DFT results

compound, symmetry, case, theory, remark, result
HfPtSe₆Sn, "Cm, #8", "sheet, 2L", r²SCAN+D3(BJ), -, cleaving energy 0.37 J m-2
GaAl3P2Sb2, Cm, "Si substituting for P (next to 2 Al and 2 Ga), 1 in 12", MACE-MPA-0 (machine-learned potential), -, substitutional energy 1.36 eV
Cd₅S₆Zn, "Pm, #6", "neutral Cd vacancy (V_Cd) (site 5 of 5), supercell size: 24 atoms", r²SCAN+D3(BJ), "doubtful: the moment doesn't fit the electron count, so bands are partly filled on this k-mesh", cell spin magnetic moment 1.855 Bohr magnetons; highest spin magnetic moment among all atomic sites 0.349 Bohr magnetons
La3AuAl3Si2, P-62m, "(10-10) surface, 18.7 Å film", MACE-MPA-0 (machine-learned potential), -, surface formation energy 0.92 J m-2
GeRh₂SiSr, "Cmme, #67", "As dopant on a Si site (As_Si), substitution level 1/6", r2SCAN, -, substitutional energy 0.20 eV
AuInNi₂(100) surface, "I4̄m2, #119", slab thickness = 3.8 Å, r2SCAN, -, surface formation energy 1.31 J m-2
C₆GeSi₆Sn, "Cm, #8", "neutral Si vacancy (V_Si) (site 5 of 6), supercell size: 28 atoms", PBEsol, -, DOS within ~0.4 eV of E_F 0.063 states/eV per atom
Bi₂CaSn₂(101̄1) surface, "R3̄m, #166", slab thickness = 3.9 Å, r2SCAN, -, calculated band gap 0.00 eV
AuCoSn₂, "P3̄m1, #164", -, r2SCAN, -, DOS within ~0.4 eV of E_F 0.554 states/eV per atom
Bi3AsSe3, P21/m, -, r2SCAN, -, minimum distance between any two atoms 2.668 Å
MgCd3Zn2O6, Pm, "Cu substituting for Zn (site 1 of 2), 1 in 4", DSH, -, calculated largest spacing between adjacent energy levels near the Fermi level 2.397 eV; calculated energy separation between the highest filled and lowest empty states 2.397 eV; cell spin magnetic moment 1 Bohr magnetons; highest spin magnetic moment among all atomic sites 0.888 Bohr magnetons
La₂Y₃(0001) surface, "R3̄m, #166", slab thickness = 14.5 Å, HSE06, -, DOS within ~0.2 eV of E_F 1.542 states/eV per atom
GaNi₃Y₄, "Pmm2, #25", -, WC, doubtful: it includes the strain energy of another functional's geometry, enthalpy of formation -0.47 eV/atom
Ca₂MgO₃, "P3̄m1, #164", "As dopant on an O site (As_O) (next to 3 Ca and 3 Mg), substitution level 1/12", PBEsol, -, substitutional energy 7.98 eV
CuIr₄RuW₂(112̄0) surface, "P3m1, #156", slab thickness = 6.8 Å, BLYP, doubtful: it includes the strain energy of another functional's geometry, surface formation energy 2.50 J m-2
AgAl₆Cu₃, "P3m1, #156", -, r2SCAN, -, lattice parameter a 4.162 Å; c 10.21 Å